orthorhombic CdZnS2 (space group Pmc21, No. 26)
functional: PBE
remark: without LO-TO splitting
ω_max(Γ): 307 1/cm

wurtzite silicon carbide
functional: HSE06
calculated E_gap: 3.3 eV
experiment: band gap 3.3 eV (2H, 298 K, indirect, approximate)

Ge2S3Se, nanosheet
functional: MS2
calculated direct band gap: 0.552 eV

cubic FePdAgIn (space group F-43m, No. 216), at 8 gigapascals
functional: PBEsol
density of states at the Fermi level: 0.744 states/eV per atom
mean Fermi velocity ⟨vF⟩: 3.762 10⁵ m/s
DOS spin polarization near EF: -58.17 %
maximum atom-resolved spin moment: 2.988 μB